DFT results

- Y12Ni6Si in Im-3: DFT-r2SCAN calculated electronic band gap 0.00 eV
- YbPd2As2 in I4/mmm: DFT-r2SCAN ΔH_f -0.82 eV per atom
- LaAuGa3 in Cmcm: DFT-r2SCAN unscreened Drude plasma frequency ħω_p 5.23 eV, unscreened plasma energy (minimum over polarisation directions) 4.64 eV, lowest plasmon energy 13.03 eV, LSPR quality factor −ε′/ε″ (λ = 633 nm) 0.10, absorptance averaged over the solar spectrum in the opaque limit 39 %, visible light transmission (VLT) through a 10 nm film 21 %
- Mg8ZnGa2 in C2/m: DFT-r2SCAN Ga quadrupolar coupling constant C_Q (absolute value) 9.35 MHz, frequency of the uppermost Ga NQR line 5.30 MHz
- chromium germanium carbide (Cr2GeC) in R-3m: DFT-r2SCAN ħω_p 3.23 eV, root-mean-square Fermi velocity 3.00 ×10⁵ m/s, ρ_0 × λ 15.9 ×10⁻¹⁶ Ω m², minimum plasma frequency 1.10 eV, ω_p,max 3.88 eV, resistivity × MFP along the best axis 11.1 ×10⁻¹⁶ Ω m²
- CuCd2NpO6 in C2/m: DFT-r2SCAN electron m* (∥ c) 1.8 m_0, m_e* along b 1.8 m_0
- Sr6CuZn5 in Cmmm: DFT-r2SCAN ΔH_f -0.11 eV per atom
- C15H9BrClN2O3Re in P-1: r²SCAN+rVV10 electron effective mass m_e* at 17° to [10−1] 4.1 m_0, electron effective mass m_e* at 10° to [101] 11 m_0, electron effective mass at 8° from the normal to the ac plane 26 m_0
- ScZn8 in I4/mmm: DFT-r2SCAN mean atomic volume 15.1 A^3/atom
- MoPd4Pt4 in I4/mmm: DFT-r2SCAN Pd quadrupolar coupling constant C_Q (absolute value) 76.1 MHz, frequency of the uppermost Pd NQR line 22.3 MHz
- Ca2La2MgTi3O12 in P1: DFT-r2SCAN ratio of bulk modulus to shear modulus 1.73, speed of longitudinal sound waves 7.45 km/s, transverse acoustic velocity 4.26 km/s, average sound speed v_avg 4.73 km/s, Debye temperature 620 K, κ_ph,min 1.7 W/m·K
- MgHf in R-3m: DFT-r2SCAN average QTAIM charge of Mg 0.58 e, average QTAIM charge of Hf -0.58 e
- Bi2NiSbO8 in Cmmm: r²SCAN+U (remark: metallic, and in good metals electrons carry most of the heat) ratio of bulk modulus to shear modulus 2.24, speed of longitudinal sound waves 5.75 km/s, transverse acoustic velocity 3.04 km/s, average sound speed v_avg 3.40 km/s, Debye temperature 433 K, κ_ph,min 1.2 W/m·K
- Ba2Mg3Au2 in C2/m: DFT-r2SCAN shortest Mg–Au bond length 2.81 Å, shortest Ba–Au bond length 3.39 Å
- ZrAgZnIn in Pmmm: DFT-r2SCAN ρλ product along the least favorable axis 13.9 ×10⁻¹⁶ Ω m²
- AgScF4 in P21/c: DFT-r2SCAN V_zz at the Ag nucleus 11.9 ×10²¹ V/m², η of the EFG at Ag 0.51, V_zz at the Sc nucleus -3.98 ×10²¹ V/m², η of the EFG at Sc 0.15, Sc quadrupolar coupling constant C_Q (absolute value) 21.2 MHz, frequency of the uppermost Sc NQR line 4.53 MHz
- Ca2RhPt3Ga4 in P-4m2: DFT-r2SCAN V_zz at the Ca nucleus 0.80 ×10²¹ V/m², η of the EFG at Ca 0.09, Ca quadrupolar coupling constant C_Q (absolute value) 0.787 MHz, frequency of the uppermost Ca NQR line 0.168 MHz, V_zz at the Rh nucleus 5.18 ×10²¹ V/m², η of the EFG at Rh 0.00
- La8CoRhAu2 in P2/m: DFT-r2SCAN Rh 4d electron count per atom (filled states) 8.2, rhodium 4d band centre (filled states only, Fermi level at zero) -2.88 eV, Au 5d electron count per atom (filled states) 9.5, gold 5d band centre (filled states only, Fermi level at zero) -5.12 eV
- Sr2CaPt7Al2 in R-3m: DFT-r2SCAN mean atomic volume 18.9 A^3/atom
- ordered W0.5Mo0.5Rh2 in C2/m: DFT-r2SCAN W 5d electron count per atom (filled states) 4.7, tungsten 5d band centre (filled states only, Fermi level at zero) -3.05 eV, Mo 4d electron count per atom (filled states) 5.1, molybdenum 4d band centre (filled states only, Fermi level at zero) -2.87 eV, Rh 4d electron count per atom (filled states) 8.2, rhodium 4d band centre (filled states only, Fermi level at zero) -2.98 eV
- Hf4AlC2Sb in P-6m2: DFT-r2SCAN N(E_F) with SOC 0.30 per eV per atom
- Ti4ZnInN2 in P-6m2: DFT-r2SCAN g(E_F) 0.49 per eV per atom
- La2RhPd3Si4 in P-4m2: DFT-r2SCAN bulk modulus K 131 GPa
- MnGeO2 in P2_1: r²SCAN+U+rVV10 shifted to the HSE06 gap n(0) 2.35, ε_inf 5.52, real refractive index (589 nm) 2.58, Δn (long-wavelength limit) 0.399, double refraction for 589 nm light 0.674, direct absorption edge (α = 1 μm⁻¹) 2.68 eV
- KLuSe2 in R-3m: r²SCAN+SOC SOC-corrected r2SCAN band gap 2.16 eV
- CeAc2CoO6 in P2_1/c: r²SCAN+U mean Ce Bader volume 14.9 Å³, mean Co Bader volume 9.5 Å³, mean Ac Bader volume 21.4 Å³, mean O Bader volume 13.9 Å³
- Ti5Co6Zn in Immm: DFT-r2SCAN site-projected magnetic moment of Zn -0.05 Bohr magnetons
- BaAu11Ge in C2/m: DFT-r2SCAN average QTAIM charge of Ba 1.41 e, average QTAIM charge of Au -0.18 e, average QTAIM charge of Ge 0.55 e
- La5BiSb4 in Immm: r²SCAN+rVV10 interband contribution to ε_2 at 0.5 eV 6.2, interband contribution to ε_2 at 0.75 eV 12, interband contribution to ε_2 at 1 eV 11, interband contribution to ε_2 at 1.25 eV 12, interband contribution to ε_2 at 1.5 eV 11, interband contribution to ε_2 at 2 eV 9.2
- Sn5Bi in P6/mmm: DFT-r2SCAN N(E_F) with SOC 0.45 per eV per atom
- Ra2LuAg5S6 in C2/m: DFT-r2SCAN shortest Ag–S bond length 2.39 Å, shortest Lu–S bond length 2.73 Å, shortest Ra–S bond length 3.24 Å
- Hf2RhIn in P4/mmm: DFT-r2SCAN bulk modulus K 130 GPa